Formula  Symmetry  Case  Functional  Remark  Result
Be1 S3 Zn2  P3m1, #156  at a pressure of 1 GPa  PBEsol  -  lowest optical phonon at the zone centre (negative if imaginary) 64.90 cm⁻¹; mean electronic relative permittivity 5.820; long-wavelength refractive index (mean over directions) 2.413; birefringence (extraordinary less ordinary index) 0.025
O8 Sb1 V2 Y1  I-4m2, #119  -  HSE06  -  energy of formation -2.51 eV per atom
Ge1 O6 Sn2 Sr1  Imm2, #44  -  PBEsol  doubtful: this method may have relaxed the cell to another structure than the given one  lowest optical phonon at the zone centre (negative if imaginary) 67.13 cm⁻¹; mean electronic relative permittivity 5.191
Li3Sc3Ag3Al2Ga  Imm2  -  rev-vdW-DF2  doubtful: it includes the strain energy of another functional's geometry  energy of formation -0.36 eV per atom